DFT results

r2SCAN run on melt-quenched amorphous (Al2O3)0.325(SiO2)0.344(TiO2)0.172(HfO2)0.159 (remark: a learned potential made the glass) finished: static dielectric constant = 9.16
r2SCAN with HSE06's shift run on amorphous As30Ge24Te46 (remark: a learned potential made the glass; this method failed a lab check: Tauc gap, between like materials) finished: calculated Tauc-plot optical bandgap = 0.688 eV